Simulation summary

Calculations on the B(CH$_{3}$)$_{3}$ + CH$_{3}$SH → B(CH$_{3}$)$_{2}$(SCH$_{3}$) + CH$_{4}$ protolysis transition state in the gas phase (singlet reaction channel) with ωB97X-D3(BJ) yield a length of the B-C bond being cleaved of 1.77 Å, a MBO of the breaking B–C bond of 0.79, a length of the H-S bond being cleaved of 1.61 Å, a MBO of the breaking H–S bond of 0.46, a bond-forming B···S distance of 2.06 Å and a Mayer bond order (MBO) of the B–S bond being formed of 0.73.